r2SCAN+rVV10 run on RbInSnBr6 [P312] finished: nearest neighbours (In–Br) = 2.69 Å, nearest neighbours (Sn–Br) = 2.98 Å, nearest neighbours (Rb–Br) = 3.37 Å
r2SCAN run on Ti2Ni3Al [P4/mmm] finished: nearest neighbours (Ni–Al) = 2.52 Å, nearest neighbours (Ti–Ni) = 2.56 Å
r2SCAN run on LaPd4Sn2 [I4/mcm] finished: nearest neighbours (Pd–Sn) = 2.69 Å, nearest neighbours (La–Pd) = 3.18 Å
r2SCAN run on La2Mg4RhIr [Amm2] finished: nearest neighbours (Mg–Rh) = 2.74 Å, nearest neighbours (La–Rh) = 2.76 Å, nearest neighbours (Mg–Ir) = 2.77 Å, nearest neighbours (La–Ir) = 2.94 Å
r2SCAN run on SrPtGa3 [Cmcm] finished: nearest neighbours (Pt–Ga) = 2.49 Å, nearest neighbours (Sr–Ga) = 3.23 Å
r2SCAN+U run on Rb8Fe2O7 [P21/c] finished: nearest neighbours (Fe–O) = 1.89 Å, nearest neighbours (Rb–O) = 2.71 Å
r2SCAN run on Y11Co4In9 [Cmmm] finished: nearest neighbours (Y–Co) = 2.85 Å, nearest neighbours (Co–In) = 2.93 Å, nearest neighbours (Y–In) = 3.15 Å
r2SCAN+U run on Ag3MnCl6 [P21/c] finished: nearest neighbours (Mn–Cl) = 2.47 Å, nearest neighbours (Ag–Cl) = 2.50 Å
r2SCAN+rVV10 run on Rb3Ce2ZrS6 [C2/m] finished: nearest neighbours (Zr–S) = 2.66 Å, nearest neighbours (Ce–S) = 2.86 Å, nearest neighbours (Rb–S) = 3.26 Å
r2SCAN+rVV10 run on Cs2Rb2CdSb2 [R-3m] finished: nearest neighbours (Cd–Sb) = 2.65 Å, nearest neighbours (Rb–Sb) = 3.82 Å, nearest neighbours (Cs–Sb) = 3.83 Å
r2SCAN+U run on K2CuP2O7 [P-421m] finished: nearest neighbours (P–O) = 1.49 Å, nearest neighbours (Cu–O) = 1.93 Å, nearest neighbours (K–O) = 2.68 Å
r2SCAN+rVV10 run on C10H5FO3 [P-1] finished: nearest neighbours (C–H) = 1.08 Å, nearest neighbours (C–O) = 1.21 Å, nearest neighbours (C–F) = 1.35 Å, nearest neighbours (C–C) = 1.36 Å